Simulation summary

According to VASP (PBEsol with hybrid band edges), Al-doped 4H-SiC (10^19.2 cm⁻³) grown at 1600 °C with an anion share of 1 has a log10 of the holes per cm³ of 16.80, an acceptor level of 0.354 eV, a log10 of the compensating charge per cm³ of 15.95 and a supersaturation of -0.162 eV.

At the VASP (PBEsol) level, a crystal of germanium grown at 900 °C with gallium impurities at a density of 10^20.25 cm⁻³ shows a log10 of the holes per cm³ of 20.25.